Computed values

Ir5RuU2 (P4/mmm)
functional: r²SCAN
net magnetization: 0.00 Bohr magnetons per atom

UKOF5 (I4mm)
functional: r²SCAN+rVV10
net magnetization: 0.00 Bohr magnetons per atom

Na2Ba2Au12Ga3 (C2/m)
functional: r²SCAN
net magnetization: 0.00 Bohr magnetons per atom

PdRbCs6Te2 (P1)
functional: PBE
net magnetization: 0.00 Bohr magnetons per atom

Lu2RbOF5 (P3m1)
functional: r²SCAN
net magnetization: 0.00 Bohr magnetons per atom

AcCl2F (P6_3/mmc)
functional: optB86b-vdW
net magnetization: 0.00 Bohr magnetons per atom

LiCsCl2 (I-4m2)
functional: r²SCAN+rVV10
net magnetization: 0.00 Bohr magnetons per atom

MgLiF3 (C2/m)
functional: r²SCAN0
net magnetization: 0.00 Bohr magnetons per atom